Formula  Space group  Theory  Remark  Result
MgCoTe3  P21, #4  r2SCAN+rVV10  -  crystal density 6.44 g/cc; ΔE vs. competing phases 53 meV per atom; atomization energy per atom 3.34 eV atom⁻¹; density of states at the Fermi level 0.18 per eV per atom
Mn3N(11-21) slab  P6322, #182  r2SCAN meta-GGA  -  electron work function 4.07 eV
TiIrP  F-43m, #216  r2SCAN meta-GGA  -  net magnetic moment μ 0.00 Bohr magnetons per atom
FeGa2Ge  P42nm  r2SCAN meta-GGA  -  enthalpy of formation 0.03 eV atom⁻¹
Pt2MoO7  P21/c, #14  r2SCAN meta-GGA  -  enthalpy of formation -1.12 eV atom⁻¹
Sc2Ta2N  C2/m, #12  r2SCAN meta-GGA  -  crystal density 9.27 g/cc; ΔE vs. competing phases 45 meV per atom; atomization energy per atom 6.59 eV atom⁻¹; density of states at the Fermi level 0.77 per eV per atom
MoO2  I41/amd  r2SCAN+U  -  shear modulus 48 GPa; elastic modulus (E) 133 GPa
Cu6ZnSn  Cmcm, #63  r2SCAN meta-GGA  -  volume per atom 13.3 Å³/atom
SrSn2Se5  Pna21, #33  r2SCAN meta-GGA  -  enthalpy of formation -0.88 eV atom⁻¹
Ge5C2F2  P1, #1  r2SCAN+rVV10  -  enthalpy of formation -0.66 eV atom⁻¹
Ir2Au3  P2/m  r2SCAN meta-GGA  -  net magnetic moment μ 0.00 Bohr magnetons per atom
BaIr2O5  P-1  r2SCAN meta-GGA  -  volume per atom 15.2 Å³/atom
MgAl4Sb5  I-4  r2SCAN meta-GGA  -  crystal density 4.07 g/cc; ΔE vs. competing phases 79 meV per atom; atomization energy per atom 3.10 eV atom⁻¹; density of states at the Fermi level 0.41 per eV per atom
Ti2RuO6  P42/mnm, #136  r2SCAN meta-GGA  -  net magnetic moment μ 0.00 Bohr magnetons per atom
Sc2V2O7  Fd-3m, #227  r2SCAN meta-GGA  -  crystal density 4.44 g/cc; ΔE vs. competing phases 73 meV per atom; atomization energy per atom 6.52 eV atom⁻¹
Co6NiPt  P-6m2  r2SCAN meta-GGA  -  net magnetic moment μ 1.51 Bohr magnetons per atom
FeVO4  Cc, #9  r2SCAN+U  -  maximal altermagnetic spin-splitting energy 0.58 eV; average altermagnetic spin splitting 0.090 eV; E(lowest non-altermagnetic order) − E(lowest altermagnetic order) 7.5 meV per magnetic atom
Zr3C  P3m1, #156  r2SCAN meta-GGA  -  volume per atom 19.0 Å³/atom
PtTi2Te4  Cm, #8  r2SCAN+rVV10  the magnetic order is undecided  net magnetic moment μ 0.02 Bohr magnetons per atom
PdCu2Sb2  C2/m, #12  r2SCAN+rVV10  -  crystal density 8.51 g/cc; ΔE vs. competing phases 34 meV per atom
Ag2RhHfO5  P21/m  r2SCAN meta-GGA  -  maximum on-site magnetic moment 0.49 μ_B; magnetization 0.00 T; ferromagnetic stabilization energy relative to the lowest competing magnetic order -3 meV per magnetic atom
Y4MnCoSi4  P21/m, #11  r2SCAN meta-GGA  -  bulk elastic modulus 94 GPa
Co3Pd5  P4/mmm, #123  r2SCAN meta-GGA  -  crystal density 10.86 g/cc; ΔE vs. competing phases -4 meV per atom; atomization energy per atom 4.36 eV atom⁻¹; density of states at the Fermi level 0.62 per eV per atom
ZrSiTe4(010) slab  Cmc21, #36  r2SCAN+rVV10  -  surface formation energy 0.19 J/m²